First-principles data

[PBE+D3(BJ)] sphalerite-type CdSe, (1 1 0) surface plane, 10.7 Å film: valence band maximum below the vacuum level = 5.61 eV; vs expt.: CdSe (wurtzite, P63mc): ionisation energy = 6.62 eV ((110) face, photothreshold)
[PBE] NbTi2HfO8 (space group C222, orthorhombic): average bond length from Nb to its 6 closest atoms = 2.001 angstrom
[AM05] rock salt NaBr, substitutional selenium impurity at the bromine site, 1 in 16 (remark: doubtful: it includes the strain energy of another functional's geometry): substitution energy E_sub = 3.02 eV
[MACE-MPA-0 (machine-learned potential)] CdSnP2 (space group R3m): ΔH_f = -0.05 eV atom⁻¹; vs expt.: CdSnP2 (I-42d): formation enthalpy = -89.8 kJ/mol, or -0.233 eV/atom
[r2SCAN] CuBaO2 (space group Cmcm, orthorhombic), (0 0 1) surface plane, 4.0 Å film: valence band maximum below the vacuum level = 3.87 eV
[PBE] SnPd (space group Pnma, orthorhombic), (0 1 0) surface plane, 6.0 Å film: D(E) averaged from about 0.2 eV below to about 0.2 eV above E_F = 0.540 states/eV per atom
[SCAN] SnZnO3 (space group C2/m, monoclinic) (remark: doubtful: it includes the strain energy of another functional's geometry): ΔH_f = -1.79 eV atom⁻¹
[HSEsol] Zr2N2ClBr, V substituting for Zr (site 1 of 2) in a sheet, 1 in 8 (remark: doubtful): computed widest band gap in the vicinity of the Fermi level = 2.142 eV, net spin magnetization integrated over the cell = 1 Bohr magnetons
[LAK] SnSi4C3Ge2 (space group P3m1, trigonal), neutral tin antisite on the carbon site (site 2 of 3), 30-atom cell: D(E) averaged from about 0.4 eV below to about 0.4 eV above E_F = 0.111 states/eV per atom
[r2SCAN] GaInN2 (space group R-3m, rhombohedral), (0 1 0) surface plane, 9.5 Å film: valence band maximum below the vacuum level = 4.83 eV
[r2SCAN] SnGe3 (space group P3m1, trigonal), substitutional antimony impurity at the germanium site (next to 1 Ge and 3 Sn), 1 in 27: D(E) averaged from about 0.4 eV below to about 0.4 eV above E_F = 0.127 states/eV per atom
[PBE] Al2Nb3Hf3C4 (space group P-3m1, trigonal), substitutional silicon impurity at the carbon site (next to 6 Nb), 1 in 12: substitution energy E_sub = 2.36 eV
[LDA] LuAu2In (space group Fm-3m), Al substituting for In, 12.5% Al: D(E) averaged from about 0.4 eV below to about 0.4 eV above E_F = 0.367 states/eV per atom
[PET-MAD-S 1.6 (machine-learned potential)] Ga2CS (space group R3m, rhombohedral), (11-20) surface plane, 3.5 Å film: γ_surf = 0.85 J m⁻²
[r2SCAN] half-Heusler PtMnSb, (1 1 0) surface plane, 4.4 Å film: D(E) averaged from about 0.2 eV below to about 0.2 eV above E_F = 0.696 states/eV per atom, DOS spin polarization near E_F = 33.91 %, largest single-site spin moment (m_max) = 4.231 Bohr magnetons
[vdW-DF2] IrCaBa2O6 (space group Fm-3m, cubic), substitutional potassium impurity at the barium site, 1 in 6 (remark: doubtful: it includes the strain energy of another functional's geometry): substitution energy E_sub = 3.38 eV